Simulation summary

Formula, Space group, Case, Theory, Remark, Energy relative to the Imm2 structure [meV/atom]
4H-SiC, P63mc, started as P63mc (form 2), DFT-LDA, -, -663.3
wurtzite SiGe, P63mc, -, DFT (PBEsol), -, 17.03
NaLaZr2O6, Fm-3m, -, DFT (PBEsol), doubtful: it includes the strain energy of another functional's geometry, 126.6
MgSiO3, Imm2, initial space group Cm, PBE+D3, -, 0.00
In2Te3, P3m1, -, r²SCAN+D3(BJ), doubtful: it includes the strain energy of another functional's geometry, 256.7